## trigonal Fe<sub>4</sub>NbZr (space group P-3m1)
DFT-PBE results
ΔE<sub>f</sub>: -0.19 eV/atom

## beta-MnNi
DFT-PBE results
remark: without LO-TO splitting
highest phonon wavenumber at q = 0 (without LO–TO splitting): 243 1/cm

## tetragonal ZrHf<sub>3</sub>O<sub>8</sub> (space group P-4m2), -1.6% biaxial strain in the (100) plane
BLYP results
calculated E<sub>g</sub>^dir: 4.334 eV

## rhombohedral ZnMg<sub>3</sub>O<sub>4</sub> (space group R-3m)
DFT-PBEsol results
remark: doubtful: it includes the strain energy of another functional's geometry
total-energy difference E − E_P3m1: -73.28 meV/atom